Simulation summary

Task: estimate the HSE06 result for a neutral interstitial boron atom in Ge3 La2 Sn1 Zn4 [P4̄m2, #115] (30-atom host supercell, chemical potentials taken from the elemental phases) (remark: doubtful: it includes the strain energy of another functional's geometry).
Answer: defect formation enthalpy ΔHf 1.78 eV

Q: What does LDA give for Cu8Al3 [C2/m]?
A: The electronic DOS in a window of about ±0.4 eV centered on the Fermi energy is 0.269 states/eV per atom.

Q: What does HSE06 give for a neutral Ba vacancy in BaCaCdSb2 [Cmc21] (30-atom cell, from the pure elements) (remark: doubtful: it includes the strain energy of another functional's geometry)?
A: The defect formation enthalpy ΔHf is 4.38 eV.

Task: estimate the HSE06 result for Ge1 Sb2 Se4 [Cm, #8].
Answer: calculated electronic band gap 0.34 eV

Task: estimate the HSE12 result for a (100)-oriented surface of Ge5 Si1 [P2₁, #4] (11.8 Å slab, dangling bonds saturated with H).
Answer: calculated electronic band gap 1.75 eV

Task: estimate the HSE06 result for Ge1 Hf2 Si2 V1 [Cmmm, #65].
Answer: electronic DOS in a window of about ±0.4 eV centered on the Fermi energy 0.446 states/eV per atom

Q: What does r2SCAN give for B8 Cr3 W3 [P1̄, #2] (remark: doubtful)?
A: The formation energy is -0.31 eV atom⁻¹.

Q: What does r2SCAN give for silver substituting for iridium in Cr1 Ir1 Ti2 [P4/mmm, #123] (substituted fraction x = 1/8) (remark: doubtful: the cells may be in different spin or electronic states, so their differences needn't come from the stated change)?
A: The substitution energy E_sub is 1.86 eV.

Q: What does HISS+SOC give for a (010)-oriented film of Se5 Tl2 (about 12 Å thick, with sulfur in place of the outermost selenium)?
A: The calculated lowest direct band-gap energy E_dir is 1.303 eV.

Task: estimate the MS-PBEl result for silver substituting for magnesium in C2 K2 Mg1 O6 [R3̄m, #166] (substituted fraction x = 1/4) (remark: doubtful: it includes the strain energy of another functional's geometry).
Answer: substitution energy E_sub 6.81 eV

Q: What does PBEsol give for B2 Co1 Gd1 [Cc, #9]?
A: The net spin moment is 1.75 μ_B/atom.

Q: What does r2SCAN give for a (001)-oriented surface of Co5 Ir2 [C2/m, #12] (thickness t = 16.8 Å) (remark: doubtful: two programs disagree under PBEsol)?
A: The net spin moment is 1.70 μ_B/atom.